Computed values

- Ba₂CrIO₃ [P4/nmm]: r²SCAN+rVV10 largest atomic magnetic moment 2.26 Bohr magnetons, Js 0.00 T, energy of the lowest non-ferromagnetic order relative to the ferromagnetic state -1.9 meV per magnetic atom
- Cr₂O₈Sr₃ [R-3m]: PBE theoretical energy band gap 0.00 eV
- Co5Ni [P-3m1]: r²SCAN heat of formation 0.01 eV per atom
- GaInS₃ [Cmc2₁]: PBE heat of formation -0.45 eV per atom